DFT results

[rev-vdW-DF2] Al(CH₃)₂F* decomposition to Al(CH₃)F* + CH₃* on an Al-terminated γ-TiAl(110) slab (remark: this method puts whole depositions too far uphill): ΔE_rxn (species adsorbed separately) = 0.03 eV
[ωB97M-V//r2SCAN+rVV10] OH-terminated amorphous SiO₂ (4.1 OH nm⁻²), reaction O-[C4H12NSi]* + HfCp(OMe)3 → O-Hf(C5H5)(OMe)2* + [C4H12NSi]OMe (HfCp(OMe)3 = (cyclopentadienyl)trimethoxohafnium) at a full inhibitor layer of bis(dimethylamino)dimethylsilane (bound by SiMe2(NMe2)2 + H* → SiC4H12N* + C2H7N; 2.1 per nm²), lateral cell area: 1.45 nm² (remark: not checked against measurements; one patch of a glass that a learned potential made; the slab has a lower form): reaction energy to the adsorbed products, relative to the separated reactants = -0.25 eV
[r2SCAN+rVV10//rev-vdW-DF2] decomposition of surface-bound Ru(CH₂CHCH₂) to surface-bound Ru(CH₂CCH₂) and hydrogen adatom on Ru(0001) (remark: this method puts whole depositions too far uphill): ΔE_rxn (species adsorbed separately) = -0.22 eV
[HSE06-D3(BJ)//r2SCAN+rVV10] otherwise adsorbate-free Si(001)-2×1 at −1.5% in-plane strain, reaction PH2* → PH* + H* (decomposition of an adsorbed fragment; the group's H moves to a surface Si atom that is two bonds from its site, and its P atom bonds to a surface Si atom that is two bonds from its site) at the two atoms of one dimer (Si-PH2 and Si-H), 2.29 nm² slab cell (remark: not checked against measurements; a bare dimer is flat rather than buckled in some state): net energy change on reaction, ΔE = -0.26 eV, reaction energy into the product at the optimal site identified = -0.60 eV
[HSE06-D3(BJ)//r2SCAN+rVV10] OH-terminated amorphous Al₂O₃ (7.2 OH nm⁻²), reaction OH* + Hthd → thd* + H2O (Hthd = 2,2,6,6-tetramethyl-3,5-heptanedione (enol)), lateral cell area: 2.22 nm² (remark: not checked against measurements; one patch of a glass that a learned potential made; the slab has a lower form): reaction energy to the adsorbed products, relative to the separated reactants = -1.23 eV, overall reaction energy, separated reactants to separated products = -0.61 eV, ΔE_des (gaseous product) = 0.63 eV
[RPBE//rev-vdW-DF2] reaction TiI₄* + SiH₃* → TiI₃* + SiH₃I* on the Si/Ti-terminated Ti₅Si₃(0001) surface (remark: this method puts whole depositions too far uphill; its magnetic state may differ from rev-vdW-DF2's; the program warned about an electronic state; an adsorbate has partly split): ΔE_rxn (species adsorbed separately) = -0.98 eV
[ωB97M-V//r2SCAN+rVV10] OH-terminated amorphous HfO₂ (6.7 OH nm⁻²), reaction [C4H4N]* + Hf(NMe2)4 → NMe2* + [C4H4N]Hf(NMe2)3 (Hf(NMe2)4 = tetrakis(dimethylamido)hafnium) at a full inhibitor layer of pyrrole (bound by pyrrole + OH* → C4H4N* + H2O; 3.3 per nm²), less one molecule per cell,, lateral cell area: 1.19 nm² (remark: not checked against measurements; one patch of a glass that a learned potential made): reaction energy to the adsorbed products, relative to the separated reactants = -0.91 eV, overall reaction energy, separated reactants to separated products = 0.03 eV
[RPBE//r2SCAN+rVV10] rutile GeO₂(110) after surface fluorination to a terminal F coverage of 5.6/nm² and a bridging F coverage of 5.6/nm², etch step *GeF + *O + HF(g) + H2O(g) → *GeF-F + *O-H + H2O(g) (HF splitting its H-F bond over GeF and O, with H2O as the proton's relay), lateral cell area of 1.07 nm² (remark: not checked against measurements; other bonds change too; sensitive to the slab's thickness): overall reaction energy, separated reactants to separated products = 0.55 eV, E(adsorbed products) − E(separated reactants) = 0.92 eV, energy to desorb the gaseous product = -0.38 eV
[rev-vdW-DF2] scission of CH₂N(CH₂)CHC* into CH₂N(CH)CHC* and H* on the (100) face of the δ phase of Ni₂Si terminated by Ni (axes b < a < c) (remark: not checked against measurements): ΔE_rxn (species adsorbed separately) = 0.55 eV
[RPBE//rev-vdW-DF2] surface decomposition of TaF₂* to TaF* + F* on the Al termination of Al₃Ta(110) (remark: this method puts whole depositions too far uphill): ΔE_rxn (species adsorbed separately) = 0.18 eV
[optB88-vdW//rev-vdW-DF2] reaction Rh(EtCp)* → Rh(cyclo[C(CHCH3)CHCHCHCH])* + H* on Rh(211) (remark: this method puts whole depositions too far uphill): ΔE_rxn (species adsorbed separately) = -0.27 eV
[rev-vdW-DF2] bond-breaking step CO₂* → CO* + O* on oxygen-precovered molybdenum (110), 6.2 O nm⁻², simulation cell of 1.12 nm² in the surface plane (remark: not checked against measurements): ΔE_rxn (species adsorbed separately) = -1.51 eV